## orthorhombic BaHN in Cmcm
r2SCAN results
ΔE<sub>f</sub>: -0.74 eV per atom
observed: BaHN (Fm-3m): formation enthalpy -53.8 kcal/mol (298 K)